{"formula": "SbSiTe3", "sg": "No. 148", "xc": "HSE06 with spin-orbit coupling", "E_inv (HSE06, negative for inverted bands) [eV]": 0.43, "SOC-included electronic gap at the HSE06 level [eV]": 0.43, "HSE06 topological band gap [eV]": 0.00}
{"formula": "AgBiO2", "sg": "No. 11", "xc": "HSE06 with spin-orbit coupling", "E_inv (HSE06, negative for inverted bands) [eV]": 2.90, "SOC-included electronic gap at the HSE06 level [eV]": 2.11, "HSE06 topological band gap [eV]": 0.00}